Si dangling bond backed by two Si and one O, with the dangling-bond Si swapped for B, near the HfSiO4 interface on Si(001), top interface HfSiO4/Si(001), no. 1, 0.7 Å on the Si side by hybrid DFT (HSE06) (remark: one site in one model) => net spin moment (charge state +1) 1 μB, length of the B atom's shortest bond, to O (charge state +1) 1.345 Å, intrinsic atomic orbital (IAO) charge of the B atom (charge state +1) 0.32 e, largest Hirshfeld spin of one atom, on Si (charge state +1) 0.52 μB
Ge4SeS3 [P-1], Rh-on-Ge substitution, ordered alloy, Wyckoff site 2i with 2 S and 1 Se neighbors at an average distance of 2.48 Å, chemical potentials of the pure elements by rev-vdW-DF2 with HSE06 band edges (remark: a lower state may be missing; not checked against measurements) => formation energy with Fermi level in mid gap 0.72 eV, most stable charge with Fermi level in mid gap -1 e
Ga7AlAs8 [F-43m], Na-on-Ga substitution, ordered-alloy host, Wyckoff position 24g, coordinated by 4 As atoms (mean bond length 2.46 Å) by DD-RSH-CAM (remark: a lower state may be missing; a further charge may be stable) => highest stable charge 0.00 e, lowest stable charge -2 e
amorphous InGaZnO4 bearing 6.9 OH groups per square nanometer, N atom (bonded to 2 C and Zr; accepting an H bond from O) of intact adsorbed ZrCp(NMe2)3, at a coverage of 0.86/nm² by r2SCAN ΔSCF on r2SCAN+rVV10 geometries (remark: not checked against measurements; one small patch, and a learned potential made the glass; the surface is metastable, as it has a lower form; at best metastable, as a reacted form is lower) => core-level N 1s binding-energy shift (relative to N bonded to 2 C and Zr in gaseous ZrCp(NMe2)3, a mean over 3 such atoms) -0.20 eV, initial-state part of the N 1s shift (relative to N bonded to 2 C and Zr in gaseous ZrCp(NMe2)3, a mean over 3 such atoms) 0.98 eV, final-state (screening) part of the N 1s shift (relative to N bonded to 2 C and Zr in gaseous ZrCp(NMe2)3, a mean over 3 such atoms) -1.18 eV
(01-12) InF3, reaction In(dmae)* + 2 F* → In vacancy + InF2(dmae)(g) (dmae = 2-dimethylaminoethoxide) at a top In atom (originally bonded to 6 F), lateral cell area of 1.17 nm² by HSE06-D3(BJ)//r2SCAN+rVV10 (remark: not checked against measurements) => desorption energy of the etch product 4.80 eV
(0001) surface of fluorinated α-Al2O3, 10.2 F atoms/nm², ligand transfer F* + SiCl4 → Cl* + SiFCl3, which hands Cl to a top Al atom (originally bonded to 2 O and 2 F; already with 1 Cl in place of as many F), lateral cell area of 1.37 nm² by r2SCAN+rVV10 (remark: the starting surface has a lower form) => zero-point correction to the activation barrier (from the adsorbed state) -0.01 eV, zero-point correction to the transition-state energy (relative to the separated reactants) 0.01 eV, zero-point correction to the adsorption energy before reaction 0.02 eV
alpha-quartz GeO2 [P3121], P on Ge's site next to a vacancy of O, charge -1 by DFT (r2SCAN) (remark: such values missed their lab check) => initial-state O 1s binding-energy shift from the perfect crystal (one atom 4.1 Å from the defect's centre) -1.78 eV, initial-state O 1s binding-energy shift from the perfect crystal (one atom 4.3 Å from the defect's centre) -0.47 eV, initial-state O 1s binding-energy shift from the perfect crystal (one atom 4.5 Å from the defect's centre, the lower in value of 2 sorts there) -1.84 eV, initial-state O 1s binding-energy shift from the perfect crystal (one atom 4.5 Å from the defect's centre, the higher in value of 2 sorts there) -0.71 eV, initial-state O 1s binding-energy shift from the perfect crystal (one atom 4.6 Å from the defect's centre) -0.64 eV, initial-state Ge 2p binding-energy shift from the perfect crystal (mean over 2 atoms 5.3 Å from the defect's centre) -0.97 eV
*CH3CH2I → *CH2CH2I + *H on N(CH3)2*-precovered Mo(110), 4.5 N(CH3)2* nm⁻², simulation cell of 1.12 nm² in the surface plane by harmonic transition-state theory on optB88-vdW//rev-vdW-DF2 (remark: the same calculation in rev-vdW-DF2 missed its lab check on clean surfaces' barriers; the program warned about an electronic state; the layer rearranges into a higher form than its reference, and a lower one may exist; a lower path, on which other bonds change too, may exist; may be too fast, as any rise to the separated fragments isn't counted; a reactant or product has no intact minimum) => log10 of the forward rate constant in s⁻¹ (200 °C) 2.4, log10 of the forward rate constant in s⁻¹ (300 °C) 4.2, log10 of the forward rate constant in s⁻¹ (400 °C) 5.4
an O vacancy in amorphous In-W oxide (In:W = 5:1), 23 sampled sites that can trap electrons, Fermi level at the conduction band minimum by DFT (r2SCAN) (remark: a learned potential made the glass; not checked against measurements; single trapped electrons weren't searched, and may be lower in hybrids) => share of sites whose stable charge is +2 74 %, share of sites whose stable charge is 0 26 %
RhSi [Pnma], Ir-on-Rh substitution by RPBE on r2SCAN geometries (remark: not checked against measurements) => solution energy (against bulk Ir and bulk Rh) 0.20 eV
OH/H2O-terminated AlN(0001) (3:1 ratio, all surface Al atoms capped), band of the bend of OH bonded to Al (mixed with the torsion of OH2 bonded to Al; Al-O stretch of OH bonded to Al; the lower in wavenumber of 2 such; 5 modes per cell), lateral cell size 1.0 nm² by r2SCAN+rVV10 (remark: the slab has an unscreened polarization field; noisy force constants) => harmonic wavenumber (intensity-weighted mean) 814 cm-1, harmonic wavenumber with D in place of H 618 cm-1
monoclinic HfO2, La-on-Hf substitution complexed with a W-on-Hf substitution, charge +2, spin 1/2, about C1 symmetry, nucleus: Hf with 7 O at 2.01 to 2.56 Å, 2.56 Å from the atom with the most spin by PBEsol on HSE06 geometries (remark: the isotropic part lacks core polarization) => isotropic ¹⁷⁷Hf hyperfine coupling a -13.2 MHz, axial ¹⁷⁷Hf hyperfine coupling b (A∥ = a + 2b) -0.59 MHz